r2SCAN+rVV10 run on (0001) surface of β-Si3N4 with 6.0 OH and 6.0 NH groups per square nanometre, reaction aniline → NHPh* + H* (by N-H scission, opening one of the surface's Si-N bonds), 1.50 nm² cell (remark: this method missed its lab check on barriers; the slab has a lower form) finished: activation barrier from the adsorbed state = 2.80 eV, E_TS relative to the separated reactants = 2.03 eV
LAK on r2SCAN geometries run on amorphous mixed oxide of indium, gallium and zinc in the atomic proportions 1:3:2, O atom (bonded to 2 In and 2 Zn; 2.86 Å from the defect) at an O vacancy holding one H (charge -1; as H on metal; the missing O was bonded to 1 In, 1 Ga and 1 Zn; nearest metals Zn at 1.8 Å, In at 2.3 Å, Ga at 2.8 Å, Zn at 3.2 Å and Ga at 3.5 Å) (remark: such values missed their lab check; a learned potential made the glass; metals trap two of the electrons, and in HSE06 such forms are almost never as stable as charge +1; includes a lasting rearrangement of the glass) finished: C_Q(¹⁷O) = 3.15 MHz
PBE0-D3(BJ)//ωB97X-D3(BJ) run on gas-phase dissociative electron attachment e⁻ + CH3CO → CMe + O⁻, parent molecule: acetyl radical (remark: not checked against measurements) finished: thermodynamic threshold energy at 0 K = 6.49 eV
rev-vdW-DF2 run on the reaction CH2* + O* → CH* + OH* on Ru(0001) (remark: not checked against measurements) finished: ΔE_rxn (species adsorbed separately) = 0.14 eV
r²SCAN run on non-crystalline InGaZnO4, In atom (bonded to 5 O; 3.02 Å from the defect) at an O vacancy holding one H (charge -1; as H on metal; the missing O was bonded to 1 In, 1 Ga and 2 Zn; nearest metals Zn at 1.9 Å, Zn at 2.1 Å, In at 2.7 Å, Ga at 2.7 Å and Zn at 3.1 Å) (remark: such values missed their lab check, which had only other elements; a learned potential made the glass; metals trap two of the electrons, and in HSE06 such forms are almost never as stable as charge +1) finished: ¹¹⁵In quadrupolar coupling constant C_Q = 237 MHz, η (EFG) = 0.56
HSE06 ΔSCF on r2SCAN+rVV10 geometries run on (010)-oriented β-Ga2O3 with a hydroxylated surface (terminal OH: 5.8 × 10¹⁴ cm⁻², bridging OH: 5.8 × 10¹⁴ cm⁻²), C atom (in C6H18HfN3; bonded to 3 H and N; one of 6 alike) of the adsorbed product of the step O-H* + Hf(NMe2)4 → O-Hf(NMe2)3* + HNMe2, coverage 0.73 per nm² (remark: its lab check passed, but had no case like this; the product may have lower forms) finished: C 1s binding energy (referenced to the vacuum level of the adsorbate-free surface, calibrated to one measured line) = 290.09 eV
transition-state theory on r2SCAN-D4//PBE0-D3(BJ) run on gas-phase reaction SiH3(NiPr2) + H2O → SiH2(NiPr2)(OH) + H2 (remark: not checked against measurements; the barrier from the reactants' complex may be much higher) finished: common logarithm of the pseudo-unimolecular rate constant in s⁻¹ at 200 °C with the co-reactant at 100 Pa = -11.5, common logarithm of the pseudo-unimolecular rate constant in s⁻¹ at 300 °C with the co-reactant at 100 Pa = -9.2, common logarithm of the pseudo-unimolecular rate constant in s⁻¹ at 400 °C with the co-reactant at 100 Pa = -7.6
PBE0-D3(BJ) run on gaseous BiH2(OH) finished: coordination bond length Bi-H, central atom to ligand = 1.801 angstrom, coordination bond length Bi-O, central atom to ligand = 2.073 angstrom, q(Bi) of the central atom, IAO = 0.74 e, Bader charge of the central Bi atom = 1.21 e
rev-vdW-DF2 run on OCHNCHO on Cu(111) finished: q_Bader(ads) = -0.62 e, Δφ on adsorption at 0.9 nm² per adsorbate = -0.90 eV, harmonic ν_max of the adsorbate = 2905 1/cm
rev-vdW-DF2 run on Mo((CH3)3CNH)(NH3)(ad) → Mo(NH3)(ad) + (CH3)3CNH(ad) (β-Mo2N(001) slab, Mo/N termination) (remark: this method puts whole depositions too far uphill) finished: ΔE_rxn (species adsorbed separately) = 0.25 eV
r2SCAN+rVV10 + harmonic transition-state theory on rescaled rev-vdW-DF2 geometries and vibrations run on diffusion of subsurface C toward the Al-terminated RuAl(100) surface, 1.4 C atoms/nm², from its most stable site up to 2.15 Å deep to that on the surface (remark: not checked against measurements) finished: log₁₀(k/s⁻¹) at 200 °C = 1.4, log₁₀(k/s⁻¹) at 300 °C = 3.5, log₁₀(k/s⁻¹) at 400 °C = 4.9
PBEsol ΔSCF on r2SCAN+rVV10 geometries run on AlN(10-10) with one NH2 on each surface Al atom and one H on each surface N atom, C atom (in C2H5Al; bonded to 2 H, C and Al) of the adsorbed product of the step N-H* + N-AlEt2* → (N)2AlEt* + C2H6 (earlier: AlEt3 monomer binds at N-H and loses Et as C2H6), coverage 1.08 per nm² (remark: its lab check passed, but had no case like this; the product may have lower forms) finished: C 1s binding energy (referenced to the vacuum level of the adsorbate-free surface, calibrated to one measured line) = 288.01 eV
r2SCAN+rVV10 run on beryllium-doped tetragonal Hf0.5Zr0.5O2 (space group P42/nmc) with Be on 3.12% of its cation sites and compensating vacancies on 1.56% of its O sites, stress-free, one quasi-random Zr16Hf15BeO63 cell (remark: the tetragonal cell is distorted, and is tetragonal only on average) finished: mass density = 8.032 g/cc
RPBE//rev-vdW-DF2 run on MoF6* on Si-terminated tetragonal MoSi2(112) precovered with 16.9 Si*/nm², 1.24 nm² cell (remark: the same calculation in rev-vdW-DF2 missed its lab check on clean surfaces; the layer rearranges into a lower form than its reference; the layer has a lower arrangement that the search missed) finished: energy of adsorption (negative = exothermic) = -1.80 eV
GGA-PBEsol run on single Co adatom on the Pd(100) surface (remark: the same calculation in r2SCAN+rVV10 missed its lab check on barriers) finished: adatom migration barrier for hopping in the most favourable direction = 1.094 eV, E_a (exchange mechanism, adatom with surface atom) = 0.594 eV
r2SCAN + transition-state theory with r2SCAN vibrations run on Al2Cu (I4/mcm), vacancy on the copper sublattice (remark: this method missed its lab check on diffusion in compounds) finished: log10 D_defect (cm²/s) at 300 °C, in-plane (⊥ c) = -13.5